Task: estimate the B3LYP-D4/C-PCM result for the aqueous cleavage of the Si-F bond of Si(OH)3-F by water (helped by F⁻) (3 additional explicit water molecules, 1 M etchant, associative mechanism) (remark: this method missed its lab check).
Answer: ΔG at 25 °C from the lower to the upper of the two points defining the ωB97M-V barrier 50.4 kJ/mol

Q: What does r²SCAN+rVV10 give for a single Co adatom on Cu(111) with In in a quarter of its top layer (remark: the added element's arrangement is assumed)?
A: The adatom–Cu bond length (shortest) at the lowest-barrier diffusion transition state is 2.24 Å, the Δz from the clean surface's topmost atom, at the saddle point of the hop with the lowest activation energy is 1.24 Å, the QTAIM (Bader) charge at the saddle point of the lowest-barrier hop is 0.16 e and the magnitude of the adatom's Hirshfeld spin moment at the transition state of the lowest-barrier hop is 2.08 μB.

Task: estimate the PBEsol on r²SCAN geometries result for Fe hopping between interstitial positions in nickel monosilicide (NiSi) (Pnma) (cell setting with b < a < c) (remark: not checked against measurements).
Answer: migration energy along [010] 2.57 eV, migration energy in the (100) plane 2.76 eV, migration barrier in all three dimensions 3.47 eV, transition-state solution energy of Fe, highest saddle, vs. elemental bulk Fe 3.32 eV, energy of the true interstitial relative to the lowest-energy configuration, in which it occupies a host site 0.90 eV and direct interstitial hopping barrier (no intermediate substitutional configuration) 2.56 eV

Task: estimate the optB88-vdW//rev-vdW-DF2 result for COOH(ads) → CO₂(ads) + H(ads) on the Mo(321) surface (remark: the same calculation in rev-vdW-DF2 missed its lab check).
Answer: reaction barrier measured from the adsorbed reactant 0.63 eV